Calculated properties

Within optB88-vdW//rev-vdW-DF2, OH adsorbed on Mo(321) precovered with 3.0 (CH3)3CN per nm² (1.67 nm² cell) (remark: the same calculation in rev-vdW-DF2 missed its lab check on clean surfaces; the layer has a lower arrangement that the search missed; the search may have missed a lower arrangement of the layer; the clean surface's cell may differ in width) is found to have a change in adsorption energy from the clean surface (positive if weaker) of 0.15 eV.
Within PBEsol on rescaled r2SCAN geometries, an unsupported 0.84-nm-thick nanosheet with (100) faces, made of palladium monosilicide (PdSi) (Pnma, no. 62) (12 atomic layers thick, terminated on each side by Si 0.97 Å above the next Pd plane before relaxation, current in the [001] direction at 300 K) (remark: not checked against measurements) is found to have a ballistic conductance per width of 2.70 G₀/nm, a ballistic conductance per cross-sectional area of 0.251 ×10¹⁵ S/m², a ratio to the bulk's ballistic conductance per area of 0.542 and a ratio to the bulk's conductivity (at the same constant relaxation time) of 0.258.
Within a mean-field microkinetic model on optB88-vdW//rev-vdW-DF2 (worse than guessing on published processes), the Rh(EtCp)(chd)/purge/HCOOH/purge sequence for thermal Rh ALD on Rh(100) (doses: 10 Pa for 2 s then 100 Pa for 10 s, with 5 s purges, chd: 1,3-cyclohexadiene) (remark: this model missed its lab check; the model has no sink for the precursor's carbon, so any that stays limits growth; near this end, the cycles swing, perhaps falsely, and their mean is taken) is found to have a lowest temperature of the ALD window (scanned from 50 to 400 °C) of 400 °C.
Within r2SCAN, an O atom (bonded to 4 In; 3.01 Å from the defect) at interstitial H (charge -1; as H on metal; nearest metals In at 1.9 Å, In at 2.0 Å, In at 2.8 Å, In at 3.3 Å and In at 3.6 Å) in a-In2O3 (remark: not checked against measurements; a learned potential made the glass; usually not the lowest form at this charge; without the cell's charged background, about 0.2 eV higher per unit of positive charge; with the core hole its sign may differ) is found to have an initial-state O 1s binding-energy shift (relative to its element's mean in the defect-free film) of 0.27 eV and an initial-state O 1s binding-energy shift (relative to the same atom without the defect) of 0.01 eV.